We ran rVV10 on a Cr_{Ta} center in 1T-TaS₂ (1 in 9) and found that its substitution energy E_sub is 0.96 eV.

We ran r2SCAN+SOC on a neutral V_{Au} center (site 3 of 3) in tetragonal Sr₂Au₄AgZn₃ in P4̄m2, No. 115 (30-atom cell, from the pure elements) (remark: doubtful: it includes the strain energy of another functional's geometry) and found that its ΔEf is 1.08 eV.

When a neutral Neᵢ center in hexagonal TiTaAlC in P6̄m2, No. 187 (32-atom cell) is calculated with DFT-PBEsol, the N(E) within ~0.4 eV of EF is 0.329 states/eV per atom.

We ran r2SCAN+SOC on trigonal LaAuZnAs₂(112̄0) in P3m1, No. 156 (6.5 Å film) and found that its computed direct band gap is 0.948 eV.

We ran DFT-HSE06 on hexagonal MoCo₂(101̄0) in P6₃/mmc, No. 194 (4.0 Å film) (remark: doubtful) and found that its workfunction is 3.95 eV.

We ran PET-OMAD-S (machine-learned potential) on orthorhombic TiPSe in Immm, No. 71 and found that its polycrystalline shear modulus in the Voigt-Reuss-Hill approximation is 76.51 GPa, its Young's modulus E in the Hill approximation is 185.6 GPa, its Poisson's ratio (Hill) is 0.213, its aggregate compressional wave velocity VP is 6.215 km s⁻¹, its speed of sound (shear waves, polycrystal) is 3.753 km s⁻¹ and its ΘD (elastic) is 489.4 K.

When Pb substituting for In (site 3 of 5) in In5P2Sb3 in Cm (1 in 15) is calculated with DFT-r2SCAN, the unit-cell parameter a is 7.782 Å, the lattice parameter b is 4.483 Å, the c-axis length is 18.38 Å, the mean distance between the dopant and its 4 nearest neighbours is 2.805 Å and the relative change in mean atomic volume is 1.352 %.

When tetragonal Ti₃NbFe₂(110) in P4/mmm, No. 123 (4.1 Å film) is calculated with DFT-r2SCAN, the workfunction is 4.07 eV.